Computed values

compound; space group; theory; result
NaBaMoN₃; C2/c, monoclinic; r2SCAN shifted to the HSE06 gap; "refractive index at 589 nm (at 12° from a) 2.88; refractive index at 589 nm (along b) 2.89; refractive index at 589 nm (at 22° from c) 4.26"
SbPoCl; P3m1, trigonal; r2SCAN+rVV10; "electron mass (in the ab plane) 0.10 m_e; electron mass (along c) 0.24 m_e"
Mg₅In₂Al; I4/mmm, tetragonal; r2SCAN meta-GGA; "absorption of a small sphere in water (400 to 700 nm) 5.5 μm²/μm³; absorption of a small sphere in water (700 to 1350 nm) 1.8 μm²/μm³"
Mg₂MnSbO₆; P1, triclinic; HSE06 hybrid DFT; calculated band gap 2.93 eV